First-principles data

When HfNb3Mo2Ge4 (Amm2, No. 38) is calculated with DFT-LDA, the calculated band gap is 0.0 eV.
We ran PBEsol+DMFT on Cu2MnI4 (Fmm2, No. 42) (on the lattice of Cu2CoI4) and found that its largest lasting moment of a d shell in the paramagnet is 4.864 μB and its largest instantaneous moment of a d shell is 4.878 μB.
When TaRuCoGa (F-43m, No. 216) (-1% biaxial strain in the (111) plane) is calculated with DFT-LDA, the volume is 13 Å³/atom.
When TiMnFePt (F-43m, No. 216) is calculated with rVV10, the magnetic moment is 1.2 μB/atom.